First-principles data

Ga3InSb2 (P-3m1) by DFT (PBEsol) (remark: doubtful: the cell and its end members may not have kept one structure) -> enthalpy of mixing ΔH_mix from the P63/mmc end members In2Sb and Ga2Sb -0.630 meV per atom
GaInSb (P6_3/mmc) by WC (remark: doubtful: it includes the strain energy of another functional's geometry) -> enthalpy of mixing ΔH_mix from the P63/mmc end members In2Sb and Ga2Sb 4.254 meV per atom